First-principles data

With r2SCAN meta-GGA, we obtain for LaAuZnGa2 [I-4m2] a states at the Fermi level per eV per atom of its element (La 5d) of 0.63, a states at the Fermi level per eV per atom of its element (La 4f) of 0.083, a states at the Fermi level per eV per atom of its element (Au 5d) of 0.085, a states at the Fermi level per eV per atom of its element (Zn 3d) of 0.011, a states at the Fermi level per eV per atom of its element (Ga 4s) of 0.041 and a states at the Fermi level per eV per atom of its element (Ga 4p) of 0.31. Calculations on LaMnCuC [P4/nmm] with r2SCAN meta-GGA yield a states at the Fermi level per eV per atom of its element (La 5d) of 0.51, a states at the Fermi level per eV per atom of its element (La 4f) of 0.051, a states at the Fermi level per eV per atom of its element (Mn 3d) of 0.36, a states at the Fermi level per eV per atom of its element (Cu 3d) of 0.028 and a states at the Fermi level per eV per atom of its element (C 2p) of 0.098. With r2SCAN meta-GGA, we obtain for ErSi [Pnma] a states at the Fermi level per eV per atom of its element (Er 5d) of 0.63 and a states at the Fermi level per eV per atom of its element (Si 3p) of 0.14. With r2SCAN meta-GGA, we obtain for DyRuSi [Pnma] a states at the Fermi level per eV per atom of its element (Dy 5d) of 0.74, a states at the Fermi level per eV per atom of its element (Ru 4d) of 0.82 and a states at the Fermi level per eV per atom of its element (Si 3p) of 0.51. Calculations on La2Pt3 [Immm] with r2SCAN meta-GGA yield a states at the Fermi level per eV per atom of its element (La 5d) of 0.64, a states at the Fermi level per eV per atom of its element (La 4f) of 0.069 and a states at the Fermi level per eV per atom of its element (Pt 5d) of 0.19. Calculations on Pt2AuB [R-3m] with r2SCAN meta-GGA yield a states at the Fermi level per eV per atom of its element (Pt 5d) of 0.16, a states at the Fermi level per eV per atom of its element (Au 5d) of 0.049 and a states at the Fermi level per eV per atom of its element (B 2p) of 0.21. With r2SCAN meta-GGA, we obtain for Ca2MgAu4Sn3 [P-4m2] a states at the Fermi level per eV per atom of its element (Ca 3d) of 0.45, a states at the Fermi level per eV per atom of its element (Au 5d) of 0.094, a states at the Fermi level per eV per atom of its element (Sn 5s) of 0.037 and a states at the Fermi level per eV per atom of its element (Sn 5p) of 0.53. Calculations on CoCrS2 [P-4m2] with r2SCAN+rVV10 yield a states at the Fermi level per eV per atom of its element (Co 3d) of 0.54, a states at the Fermi level per eV per atom of its element (Cr 3d) of 0.27 and a states at the Fermi level per eV per atom of its element (S 3p) of 0.057. With r2SCAN meta-GGA, we obtain for Sc2TiPd3 [Cmmm] a states at the Fermi level per eV per atom of its element (Sc 3d) of 0.67, a states at the Fermi level per eV per atom of its element (Ti 3d) of 1.24 and a states at the Fermi level per eV per atom of its element (Pd 4d) of 0.19. With r2SCAN meta-GGA, we obtain for YScFe10 [Pmmm] a states at the Fermi level per eV per atom of its element (Y 4d) of 0.51, a states at the Fermi level per eV per atom of its element (Sc 3d) of 0.46 and a states at the Fermi level per eV per atom of its element (Fe 3d) of 0.63. With r2SCAN meta-GGA, we obtain for La8NiIn3 [P63mc] a states at the Fermi level per eV per atom of its element (La 5d) of 0.80, a states at the Fermi level per eV per atom of its element (La 4f) of 0.094, a states at the Fermi level per eV per atom of its element (Ni 3d) of 0.47, a states at the Fermi level per eV per atom of its element (In 5s) of 0.016 and a states at the Fermi level per eV per atom of its element (In 5p) of 0.25. Calculations on Ti2V11 [R-3m] with r2SCAN meta-GGA yield a states at the Fermi level per eV per atom of its element (Ti 3d) of 1.06 and a states at the Fermi level per eV per atom of its element (V 3d) of 0.87. Calculations on MgAu5Al [P4/mmm] with r2SCAN meta-GGA yield a states at the Fermi level per eV per atom of its element (Au 5d) of 0.075 and a states at the Fermi level per eV per atom of its element (Al 3p) of 0.37. With r2SCAN meta-GGA, we obtain for TaRhGa [P-6m2] a states at the Fermi level per eV per atom of its element (Ta 5d) of 0.61, a states at the Fermi level per eV per atom of its element (Rh 4d) of 0.30, a states at the Fermi level per eV per atom of its element (Ga 4s) of 0.016 and a states at the Fermi level per eV per atom of its element (Ga 4p) of 0.17. Calculations on Na3CrV2Te6 [C2/m] with r2SCAN+rVV10 yield a states at the Fermi level per eV per atom of its element (Cr 3d) of 0.034, a states at the Fermi level per eV per atom of its element (V 3d) of 1.01, a states at the Fermi level per eV per atom of its element (Te 5s) of 0.003 and a states at the Fermi level per eV per atom of its element (Te 5p) of 0.26. With r2SCAN meta-GGA, we obtain for Ba2Pd2Au [Immm] a states at the Fermi level per eV per atom of its element (Ba 5d) of 0.55, a states at the Fermi level per eV per atom of its element (Pd 4d) of 0.14 and a states at the Fermi level per eV per atom of its element (Au 5d) of 0.055. With r2SCAN meta-GGA, we obtain for Sr5Ag2Au [I4/mcm] a states at the Fermi level per eV per atom of its element (Sr 4d) of 0.60, a states at the Fermi level per eV per atom of its element (Ag 4d) of 0.025 and a states at the Fermi level per eV per atom of its element (Au 5d) of 0.045. With r2SCAN meta-GGA, we obtain for Ca2Rh2O7 [Fd-3m] a states at the Fermi level per eV per atom of its element (Ca 3d) of 0.055, a states at the Fermi level per eV per atom of its element (Rh 4d) of 0.91 and a states at the Fermi level per eV per atom of its element (O 2p) of 0.44. With r2SCAN meta-GGA, we obtain for LaPd9Au3 [C2/m] a states at the Fermi level per eV per atom of its element (La 5d) of 0.27, a states at the Fermi level per eV per atom of its element (La 4f) of 0.015, a states at the Fermi level per eV per atom of its element (Pd 4d) of 0.91 and a states at the Fermi level per eV per atom of its element (Au 5d) of 0.32. Calculations on Ta6WFe5 [Cmmm] with r2SCAN meta-GGA yield a states at the Fermi level per eV per atom of its element (Ta 5d) of 0.53, a states at the Fermi level per eV per atom of its element (W 5d) of 0.43 and a states at the Fermi level per eV per atom of its element (Fe 3d) of 0.65. With r2SCAN+rVV10, we obtain for Ba2Pd4BiSb3 [P-4m2] a states at the Fermi level per eV per atom of its element (Ba 5d) of 0.43, a states at the Fermi level per eV per atom of its element (Pd 4d) of 0.30, a states at the Fermi level per eV per atom of its element (Bi 6s) of 0.030, a states at the Fermi level per eV per atom of its element (Bi 6p) of 0.46, a states at the Fermi level per eV per atom of its element (Sb 5s) of 0.043 and a states at the Fermi level per eV per atom of its element (Sb 5p) of 0.55. Calculations on Ba3Ag2As4 [C2/m] with r2SCAN+rVV10 yield a states at the Fermi level per eV per atom of its element (Ba 5d) of 0.049, a states at the Fermi level per eV per atom of its element (Ag 4d) of 0.024, a states at the Fermi level per eV per atom of its element (As 4s) of 0.011 and a states at the Fermi level per eV per atom of its element (As 4p) of 0.14. Calculations on Ag3Sc2GeSe6 [C2/m] with r2SCAN meta-GGA yield a states at the Fermi level per eV per atom of its element (Ag 4d) of 0.082, a states at the Fermi level per eV per atom of its element (Sc 3d) of 0.14, a states at the Fermi level per eV per atom of its element (Ge 4s) of 0.42, a states at the Fermi level per eV per atom of its element (Ge 4p) of 0.040 and a states at the Fermi level per eV per atom of its element (Se 4p) of 0.23. With r2SCAN meta-GGA, we obtain for La2RhIn8 [P4/mmm] a states at the Fermi level per eV per atom of its element (La 5d) of 0.47, a states at the Fermi level per eV per atom of its element (La 4f) of 0.13, a states at the Fermi level per eV per atom of its element (Rh 4d) of 0.36, a states at the Fermi level per eV per atom of its element (In 5s) of 0.073 and a states at the Fermi level per eV per atom of its element (In 5p) of 0.25. With r2SCAN meta-GGA, we obtain for Cu4Au5Al [P4/mmm] a states at the Fermi level per eV per atom of its element (Cu 3d) of 0.11, a states at the Fermi level per eV per atom of its element (Au 5d) of 0.080 and a states at the Fermi level per eV per atom of its element (Al 3p) of 0.29. Calculations on La5Ni2Au5 [C2/m] with r2SCAN meta-GGA yield a states at the Fermi level per eV per atom of its element (La 5d) of 0.86, a states at the Fermi level per eV per atom of its element (La 4f) of 0.094, a states at the Fermi level per eV per atom of its element (Ni 3d) of 0.39 and a states at the Fermi level per eV per atom of its element (Au 5d) of 0.063. Calculations on SrFe4Ge6 [I-42m] with r2SCAN meta-GGA yield a states at the Fermi level per eV per atom of its element (Sr 4d) of 0.17, a states at the Fermi level per eV per atom of its element (Fe 3d) of 0.91, a states at the Fermi level per eV per atom of its element (Ge 4s) of 0.026 and a states at the Fermi level per eV per atom of its element (Ge 4p) of 0.19. Calculations on Bi2RhS4 [C2/m] with r2SCAN meta-GGA yield a states at the Fermi level per eV per atom of its element (Bi 6s) of 0.007, a states at the Fermi level per eV per atom of its element (Bi 6p) of 0.15, a states at the Fermi level per eV per atom of its element (Rh 4d) of 0.43 and a states at the Fermi level per eV per atom of its element (S 3p) of 0.097. Calculations on VRhZn [P4/nmm] with r2SCAN meta-GGA yield a states at the Fermi level per eV per atom of its element (V 3d) of 0.89, a states at the Fermi level per eV per atom of its element (Rh 4d) of 0.37 and a states at the Fermi level per eV per atom of its element (Zn 3d) of 0.003. Calculations on Ba3YSe4 [Cmmm] with r2SCAN+rVV10 yield a states at the Fermi level per eV per atom of its element (Ba 5d) of 0.40, a states at the Fermi level per eV per atom of its element (Y 4d) of 0.68 and a states at the Fermi level per eV per atom of its element (Se 4p) of 0.033. With r2SCAN meta-GGA, we obtain for Tb3Cu4Ge4 [Immm] a states at the Fermi level per eV per atom of its element (Tb 5d) of 0.31, a states at the Fermi level per eV per atom of its element (Cu 3d) of 0.083, a states at the Fermi level per eV per atom of its element (Ge 4s) of 0.011 and a states at the Fermi level per eV per atom of its element (Ge 4p) of 0.17. With r2SCAN meta-GGA, we obtain for Y2Mn3FeGe4 [P-4m2] a states at the Fermi level per eV per atom of its element (Y 4d) of 0.51, a states at the Fermi level per eV per atom of its element (Mn 3d) of 0.60, a states at the Fermi level per eV per atom of its element (Fe 3d) of 0.86, a states at the Fermi level per eV per atom of its element (Ge 4s) of 0.020 and a states at the Fermi level per eV per atom of its element (Ge 4p) of 0.15.